Simulation summary

Compound & Symmetry & System & Functional & Remark & Highest-frequency Γ mode without LO–TO splitting [cm-1] & expt. \\
\hline
AgBrCl & P21/m & [010] axis strained by +2%, remaining dimensions unchanged & GFN1-xTB (tight binding) & doubtful: it relaxed to a cell whose proportions differ from the given one's by over 8%; without LO-TO splitting & 201 & - \\
GaAl4As4Sb & I-4m2 & - & PET-OMat-S (machine-learned potential) & without LO-TO splitting & 369 & - \\
PbAgBi & P63mc & - & r2SCAN meta-GGA & without LO-TO splitting & 106 & - \\
W3MoSe8 & P-6m2 & ε_biax = +2.4% in the (0001) plane & r2SCAN+rVV10 & without LO-TO splitting & 347 & - \\
Ag2ZnGeS2Se2 & Fmm2 & - & r2SCAN meta-GGA & without LO-TO splitting & 347 & - \\
Mg4AlSn & P4/mmm & - & DFT (PBEsol) & without LO-TO splitting & 274 & - \\
SnSTe & P-6m2 & on the lattice of TiSTe & rVV10 & without LO-TO splitting & 283 & - \\
rock-salt CdSe & - & - & HSE06 hybrid DFT & without LO-TO splitting & 83 & CdSe (wurtzite, P63mc): zone-centre TO phonon = 166 cm⁻¹ (A1 (E parallel to c)) \\